Computed values

MoOF₂* dissociation to MoOF* + F* at the (111) surface of molybdenum was studied in rev-vdW-DF2, where its Mo-F bond length in the transition state (breaking bond) equals 3.15 Å, its magnitude of the TS imaginary frequency with the slab atoms held fixed equals 38 cm-1, its net charge on the adsorbate at the saddle point (Bader partitioning) equals -1.70 e and its ZPE correction to the forward barrier equals -0.02 eV.
Within rev-vdW-DF2, the elementary step MoF₄* → MoF₃* + F* on β-Mo₂N(001) (Mo/N termination) is found to have a Mo-F bond length in the transition state (breaking bond) of 3.35 Å, a magnitude of the TS imaginary frequency with the slab atoms held fixed of 42 cm-1, a net charge on the adsorbate at the saddle point (Bader partitioning) of -1.40 e and a ZPE correction to the forward barrier of -0.02 eV.